With r2SCAN, we obtain for L12 AgPt$_{3}$ (remark: doubtful: it includes the strain energy of another functional's geometry) a formation enthalpy of 0.00 eV atom⁻¹.

With PBEsol, we obtain for RuV$_{2}$WO$_{10}$ (Pmn2$_{1}$, No. 31) (remark: doubtful: it includes the strain energy of another functional's geometry) a formation enthalpy of -1.87 eV atom⁻¹.

Calculations on HfCl4 (P2/c) with MACE-MPA-0 (machine-learned potential) (remark: doubtful: it includes the strain energy of another functional's geometry) yield a formation enthalpy of -1.97 eV atom⁻¹. In the lab, it shows a formation enthalpy of -991 kJ/mol.

With LDA, we obtain for AlGaB10N10As2 (P1) (remark: doubtful: it includes the strain energy of another functional's geometry) a formation enthalpy of -1.08 eV atom⁻¹.

Calculations on cubic TiS$_{2}$ with PBE yield a formation enthalpy of -1.27 eV atom⁻¹. In the lab, TiS2 (A (low-temperature solid), P-3m1) shows a formation enthalpy of -407.1 kJ/mol (298 K).

Calculations on Ta$_{3}$VO$_{8}$ (C222, No. 21) with PBEsol (remark: doubtful) yield a formation enthalpy of -2.65 eV atom⁻¹.

Calculations on InAlSe3 (R32) with r2SCAN (remark: doubtful: it includes the strain energy of another functional's geometry) yield a formation enthalpy of -0.76 eV atom⁻¹.

Calculations on Li4HfZrO6 (C2) with WC (remark: doubtful: it includes the strain energy of another functional's geometry) yield a formation enthalpy of -2.82 eV atom⁻¹.

Calculations on TaCu (R$\bar{3}$m, No. 166) with WC (remark: doubtful: it includes the strain energy of another functional's geometry) yield a formation enthalpy of 0.30 eV atom⁻¹.

With PBE, we obtain for ReSTe (R3m) (remark: doubtful: it includes the strain energy of another functional's geometry) a formation enthalpy of 0.02 eV atom⁻¹.

Calculations on monoclinic GeBiSbTe4 (Cm, #8) with r2SCAN (remark: doubtful: it includes the strain energy of another functional's geometry) yield a formation enthalpy of -0.13 eV atom⁻¹.

Calculations on Zr$_{2}$Rh$_{2}$BiSb (R3m, No. 160) with r²SCAN+rVV10 (remark: doubtful: it includes the strain energy of another functional's geometry) yield a formation enthalpy of -0.98 eV atom⁻¹.

Calculations on Ga$_{6}$AlInO$_{12}$ (P1, No. 1) with PBE (remark: doubtful: it includes the strain energy of another functional's geometry) yield a formation enthalpy of -1.85 eV atom⁻¹.

With PBE, we obtain for KNaTaNbO$_{6}$ (F$\bar{4}$3m, No. 216) a formation enthalpy of -2.57 eV atom⁻¹.

With PBE, we obtain for Cs$_{4}$SnS$_{4}$ (P$\bar{4}$3m, No. 215) (remark: doubtful: it includes the strain energy of another functional's geometry) a formation enthalpy of -0.93 eV atom⁻¹.

With WC, we obtain for a 2D slab of W$_{2}$MoTe$_{2}$S$_{2}$Se$_{2}$ (remark: doubtful: it includes the strain energy of another functional's geometry) a formation enthalpy of -0.56 eV atom⁻¹.

With PET-OMat-S (machine-learned potential), we obtain for L12 PdCu$_{3}$ (Pm$\bar{3}$m, No. 221) a formation enthalpy of -0.11 eV atom⁻¹.

With PBEsol, we obtain for TiO2 (Pnma) a formation enthalpy of -3.11 eV atom⁻¹. In the lab, TiO2 (phase not stated) shows a formation enthalpy of -3.246 eV/atom (298.15 K).

Calculations on Zr$_{3}$MoC$_{4}$ (C2/m, No. 12) with SCAN (remark: doubtful: it includes the strain energy of another functional's geometry) yield a formation enthalpy of -0.75 eV atom⁻¹.

Calculations on Pb$_{4}$SnSe$_{5}$ (I4/mmm, No. 139) with PBEsol yield a formation enthalpy of -0.52 eV atom⁻¹.

Calculations on Nb$_{3}$WSi$_{8}$ (Immm, No. 71) with MACE-MPA-0 (machine-learned potential) yield a formation enthalpy of -0.45 eV atom⁻¹.

Calculations on Al3In5Ga2As4Sb6 (Pm) with PBE (remark: doubtful: it includes the strain energy of another functional's geometry) yield a formation enthalpy of -0.19 eV atom⁻¹.

With PBEsol, we obtain for Ga2AlInS6 (R3) a formation enthalpy of -0.70 eV atom⁻¹.

With PBE+rVV10L, we obtain for HgTe (P3221) (remark: doubtful: it includes the strain energy of another functional's geometry) a formation enthalpy of -0.08 eV atom⁻¹. Experiment gives HgTe (F-43m) a formation enthalpy of -7.6 kcal/mol, or -0.165 eV/atom (298 K).

Calculations on rock-salt InN with revPBE (remark: doubtful: it includes the strain energy of another functional's geometry) yield a formation enthalpy of 0.45 eV atom⁻¹. Experimentally, InN (wurtzite, P63mc) has a formation enthalpy of -4.6 kcal/mol (298 K).

With PW91, we obtain for TlGaSe$_{2}$ (I4/mcm, No. 140) (remark: doubtful: it includes the strain energy of another functional's geometry) a formation enthalpy of -0.55 eV atom⁻¹.

Calculations on Au$_{3}$In (Pmmn, No. 59) with PBE (remark: doubtful: it includes the strain energy of another functional's geometry) yield a formation enthalpy of -0.10 eV atom⁻¹.

With PBE, we obtain for ScInAl$_{2}$O$_{6}$ (R3, No. 146) a formation enthalpy of -2.66 eV atom⁻¹.

Calculations on Pt$_{3}$Au (C2/c, No. 15) with MACE-MPA-0 (machine-learned potential) yield a formation enthalpy of 0.05 eV atom⁻¹.

Calculations on MgCdZnO$_{3}$ (Cm, No. 8) with PBEsol+D3(BJ) (remark: doubtful: it includes the strain energy of another functional's geometry) yield a formation enthalpy of -1.73 eV atom⁻¹.

With rSCAN, we obtain for WMo$_{2}$Si$_{6}$ (C222, No. 21) (remark: doubtful: it includes the strain energy of another functional's geometry) a formation enthalpy of -0.36 eV atom⁻¹.

With PBE+D3(BJ), we obtain for WV$_{2}$MoO$_{10}$ (P$\bar{4}$, No. 81) a formation enthalpy of -2.13 eV atom⁻¹.